DFT results

r2SCAN predicts that KLaNiN2 [No. 62] has a crystal density of 4.62 g cm⁻³, an energy relative to the most stable decomposition products of 77 meV atom⁻¹ and a cohesive energy of 4.43 eV per atom. r2SCAN predicts that Y2CdS4 [No. 119] has a crystal density of 4.30 g cm⁻³, an energy relative to the most stable decomposition products of 52 meV atom⁻¹ and a cohesive energy of 4.92 eV per atom. Measurements on Y2CdS4 (spinel, Fd-3m) find a density of 3.94 g/cm³ (X-ray density).